Within r2SCAN meta-GGA, BaSrCaSeO6 (F-43m) (remark: signs depend on the cell's orientation) is found to have an electronic contribution to the Pockels coefficient r41 of 0.15 pm/V. Within r²SCAN and r²SCAN+rVV10, Ba5P2OS (Cmc21) (remark: signs depend on the cell's orientation) is found to have an electronic contribution to the Pockels coefficient r13 of 1.98 pm/V, an electronic contribution to the Pockels coefficient r51 of 2.07 pm/V, an electronic contribution to the Pockels coefficient r42 of -0.28 pm/V, an electronic contribution to the Pockels coefficient r33 of -2.73 pm/V and an electronic contribution to the Pockels coefficient r23 of -0.29 pm/V. Sr4BiPO (I4mm) was studied in r²SCAN and r²SCAN+rVV10 (remark: signs depend on the cell's orientation), where its electronic contribution to the Pockels coefficient r13 equals 0.46 pm/V, its electronic contribution to the Pockels coefficient r33 equals -0.80 pm/V and its electronic contribution to the Pockels coefficient r51 equals 0.49 pm/V. Within r2SCAN meta-GGA, CTAS (Ca3Al3TaSi2O14) (remark: signs depend on the cell's orientation) is found to have an electronic contribution to the Pockels coefficient r11 of 0.35 pm/V and an electronic contribution to the Pockels coefficient r41 of 0.00 pm/V. benitoite-type BaTiGe3O9 was studied in r2SCAN meta-GGA (remark: signs depend on the cell's orientation), where its electronic contribution to the Pockels coefficient r22 equals -0.06 pm/V. MgTiRhAl (F-43m) was studied in r2SCAN meta-GGA (remark: signs depend on the cell's orientation), where its electronic contribution to the Pockels coefficient r41 equals -0.47 pm/V. Within r²SCAN and r²SCAN+rVV10, CdZn4Te4Se (Imm2) (remark: signs depend on the cell's orientation) is found to have an electronic contribution to the Pockels coefficient r51 of 3.57 pm/V, an electronic contribution to the Pockels coefficient r13 of 3.59 pm/V, an electronic contribution to the Pockels coefficient r42 of -3.36 pm/V, an electronic contribution to the Pockels coefficient r23 of -3.40 pm/V and an electronic contribution to the Pockels coefficient r33 of 0.06 pm/V. Within r2SCAN meta-GGA, half-Heusler LiMgAs (remark: signs depend on the cell's orientation) is found to have an electronic contribution to the Pockels coefficient r41 of 1.40 pm/V. Within r2SCAN meta-GGA, AgAuAl2O4 (P-6m2) (remark: signs depend on the cell's orientation) is found to have an electronic contribution to the Pockels coefficient r22 of -0.17 pm/V. Li10B14O25Cl2 (F23) was studied in r2SCAN meta-GGA (remark: signs depend on the cell's orientation), where its electronic contribution to the Pockels coefficient r41 equals 0.05 pm/V. MgZnS2 (I-42d) was studied in r2SCAN meta-GGA (remark: signs depend on the cell's orientation), where its electronic contribution to the Pockels coefficient r41 equals -0.89 pm/V and its electronic contribution to the Pockels coefficient r63 equals -0.91 pm/V. PtAsP (P213) was studied in r2SCAN meta-GGA (remark: signs depend on the cell's orientation), where its electronic contribution to the Pockels coefficient r41 equals 0.25 pm/V. Within r2SCAN meta-GGA, RbSb(SO4)F2 (Pna21) (remark: signs depend on the cell's orientation) is found to have an electronic contribution to the Pockels coefficient r42 of 0.33 pm/V, an electronic contribution to the Pockels coefficient r33 of 0.25 pm/V, an electronic contribution to the Pockels coefficient r23 of 0.29 pm/V, an electronic contribution to the Pockels coefficient r51 of -0.07 pm/V and an electronic contribution to the Pockels coefficient r13 of -0.07 pm/V. Al2SbAs (P-4m2) was studied in r²SCAN and r²SCAN+rVV10 (remark: signs depend on the cell's orientation), where its electronic contribution to the Pockels coefficient r13 equals -1.84 pm/V and its electronic contribution to the Pockels coefficient r51 equals -1.80 pm/V. Within r2SCAN meta-GGA, Zn4O3S (I-42m) (remark: signs depend on the cell's orientation) is found to have an electronic contribution to the Pockels coefficient r63 of -2.51 pm/V and an electronic contribution to the Pockels coefficient r41 of -2.44 pm/V. In2SnTe4 (I-4) was studied in r²SCAN and r²SCAN+rVV10 (remark: signs depend on the cell's orientation), where its electronic contribution to the Pockels coefficient r41 equals -7.29 pm/V, its electronic contribution to the Pockels coefficient r63 equals -5.02 pm/V, its electronic contribution to the Pockels coefficient r51 equals -0.58 pm/V and its electronic contribution to the Pockels coefficient r13 equals -0.40 pm/V. Within r²SCAN and r²SCAN+rVV10, KF·2H2O (Pmc21) (remark: signs depend on the cell's orientation) is found to have an electronic contribution to the Pockels coefficient r23 of 0.03 pm/V, an electronic contribution to the Pockels coefficient r42 of 0.03 pm/V, an electronic contribution to the Pockels coefficient r33 of -0.25 pm/V, an electronic contribution to the Pockels coefficient r51 of -0.14 pm/V and an electronic contribution to the Pockels coefficient r13 of -0.14 pm/V. GaO (P41212) was studied in r2SCAN meta-GGA (remark: signs depend on the cell's orientation), where its electronic contribution to the Pockels coefficient r41 equals 0.00 pm/V. CuGaGeS4 (I-4) was studied in r2SCAN meta-GGA (remark: signs depend on the cell's orientation), where its electronic contribution to the Pockels coefficient r41 equals -1.86 pm/V, its electronic contribution to the Pockels coefficient r63 equals -1.78 pm/V, its electronic contribution to the Pockels coefficient r13 equals -0.60 pm/V and its electronic contribution to the Pockels coefficient r51 equals -0.62 pm/V. Ag2Ga2TeSe3 (C2) was studied in r²SCAN and r²SCAN+rVV10 (remark: signs depend on the cell's orientation), where its electronic contribution to the Pockels coefficient r32 equals -3.37 pm/V, its electronic contribution to the Pockels coefficient r43 equals -3.43 pm/V, its electronic contribution to the Pockels coefficient r63 equals -2.67 pm/V, its electronic contribution to the Pockels coefficient r52 equals -2.64 pm/V, its electronic contribution to the Pockels coefficient r41 equals -2.61 pm/V and its electronic contribution to the Pockels coefficient r12 equals 2.02 pm/V. BaZnO2 (Pna21) was studied in r2SCAN meta-GGA (remark: signs depend on the cell's orientation), where its electronic contribution to the Pockels coefficient r33 equals -1.83 pm/V, its electronic contribution to the Pockels coefficient r23 equals 0.92 pm/V, its electronic contribution to the Pockels coefficient r13 equals 1.28 pm/V, its electronic contribution to the Pockels coefficient r51 equals 1.38 pm/V and its electronic contribution to the Pockels coefficient r42 equals 0.92 pm/V. Within r²SCAN and r²SCAN+rVV10, TeS (P1) (remark: signs depend on the cell's orientation) is found to have an electronic contribution to the Pockels coefficient r11 of -8.99 pm/V, an electronic contribution to the Pockels coefficient r22 of 2.82 pm/V, an electronic contribution to the Pockels coefficient r21 of 6.07 pm/V, an electronic contribution to the Pockels coefficient r62 of 5.14 pm/V, an electronic contribution to the Pockels coefficient r53 of -1.64 pm/V and an electronic contribution to the Pockels coefficient r61 of 0.80 pm/V. Within r²SCAN and r²SCAN+rVV10, MgGaAlTe4 (I-4) (remark: signs depend on the cell's orientation) is found to have an electronic contribution to the Pockels coefficient r41 of -4.01 pm/V, an electronic contribution to the Pockels coefficient r63 of -4.18 pm/V, an electronic contribution to the Pockels coefficient r13 of 0.82 pm/V and an electronic contribution to the Pockels coefficient r51 of 0.78 pm/V. Sr4Mg3F14 (P-62m) was studied in r2SCAN meta-GGA (remark: signs depend on the cell's orientation), where its electronic contribution to the Pockels coefficient r11 equals 0.03 pm/V.